First-principles data

Formula & Symmetry & System & Method & Remark & Result \\
\hline
Hf2Te5Se & Pm & - & BEEF-vdW & - & heat of formation -0.64 eV atom⁻¹ \\
V$_{6}$AgNi & Pm$\bar{3}$, No. 200 & - & PET-OMat-S (machine-learned potential) & - & heat of formation 0.08 eV atom⁻¹ \\
Tl$_{2}$SnMg$_{2}$Te$_{4}$ & C2/m, No. 12 & - & PBEsol & - & minimum optical phonon frequency ω$_{min}$ at the Γ point (imaginary modes negative) 28.88 cm^-1 \\
Sc2GaAlN4 & P4/mmm & at 4.5 GPa & optB88-vdW & - & mean atomic volume 10.2 A^3/atom \\
RbBiCl$_{3}$F & Cm, No. 8 & - & HSE06 & - & calculated lowest direct band-gap energy E$_{dir}$ 4.495 eV; Hill shear modulus 8.37 GPa; isotropic Young's modulus in the Voigt–Reuss–Hill (VRH) scheme 20.73 GPa; ν (Hill average) 0.239; polycrystalline longitudinal elastic wave velocity v$_{l}$ 2.578 km s⁻¹; polycrystalline shear wave velocity 1.510 km s⁻¹ \\
B5P3NSb & R3m & - & HSE06 & doubtful: it includes the strain energy of another functional's geometry & heat of formation 0.02 eV atom⁻¹ \\
PtCu$_{2}$Al & F$\bar{4}$3m, No. 216 & - & HSE06 & - & mean atomic volume 13.3 A^3/atom \\
rock-salt indium mononitride & - & uniaxially strained by +3% along [110], zero transverse strain & HSE06 & - & minimum optical phonon frequency ω$_{min}$ at the Γ point (imaginary modes negative) 222.0 cm^-1 \\
CaMg$_{3}$AsSe$_{2}$Cl & Immm, No. 71 & - & PBEsol & doubtful & average electronic part of the relative permittivity 6.651; zero-frequency electronic refractive index (directional average) 2.579 \\
Ba$_{4}$AsSe$_{2}$Cl & P2/m, No. 10 & - & LDA & - & directionally averaged hole effective mass (harmonic mean) 0.361 m_e \\
InGa3P3As & R3m & - & r2SCAN & - & minimum optical phonon frequency ω$_{min}$ at the Γ point (imaginary modes negative) 46.31 cm^-1; orientation-averaged phonon thermal conductivity at 300 K 21.79 W/(m K); lattice contribution to the thermal conductivity normal to the c axis at 300 K 26.06 W/(m K); average lattice thermal conductivity of the isotopically pure crystal at 300 K 22.41 W/(m K) \\
La$_{3}$Te$_{2}$S & P$\bar{3}$m1, No. 164 & pressure: 6 GPa & PBEsol & doubtful: two programs disagree under PBEsol & unscreened plasma energy averaged over polarisation directions 4.057 eV; ħω_p,c 4.204 eV \\
IrPTe & P2$_{1}$3, No. 198 & - & HSE06 & - & calculated lowest direct band-gap energy E$_{dir}$ 2.279 eV; directionally averaged hole effective mass (harmonic mean) 0.310 m_e; Hill shear modulus 119.7 GPa; isotropic Young's modulus in the Voigt–Reuss–Hill (VRH) scheme 293.1 GPa; elastic stiffness coefficient c$_{11}$ 385.6 GPa; elastic stiffness coefficient c$_{12}$ 73.55 GPa \\
V$_{2}$Al$_{3}$ & P4/m, No. 83 & - & LDA & - & mean atomic volume 13.8 A^3/atom \\
Pb$_{2}$ZnS$_{3}$ & Cmcm, No. 63 & - & PET-MAD-S 1.6 (machine-learned potential) & - & heat of formation -0.65 eV atom⁻¹ \\
LiSnBr$_{3}$ & P2$_{1}$/m, No. 11 & - & r2SCAN & - & a 7.246 Å; b 4.344 Å; lattice constant c 10.22 Å; calculated density 3.773 g/cm³; nearest-neighbor distance averaged over all atoms 2.669 Å; β (conventional cell) 90.77 degrees \\